Simulation summary

With PBEsol+SOC, we obtain for orthorhombic Pt₄CoFeTa₂ (Cmmm) a density of states within about 0.2 eV of the Fermi level of 0.699 states/eV per atom, a largest spin moment on one atom of 2.271 μB and a largest orbital moment on one atom, in size of 0.100 μB.
With HSEsol, we obtain for rhombohedral ZrSnBr₆ (R3̄) (remark: doubtful) a hole mass (harmonic mean over directions) of 1.157 m_e.
With GGA-PBEsol, we obtain for orthorhombic Al₃Ni (Pmmm) a density of states within about 0.2 eV of the Fermi level of 0.409 states/eV per atom, a Drude plasma energy (mean over directions) of 7.761 eV and a resistivity times mean free path, ρλ (mean over directions) of 7.698 10⁻¹⁶ Ω m².
Calculations on trigonal NbTaBaF₆ (P312) with PET-MAD-S 1.6 (machine-learned potential) yield a transverse speed of sound in a polycrystal of 2.108 km/s and an elastic Debye temperature of 284.9 K.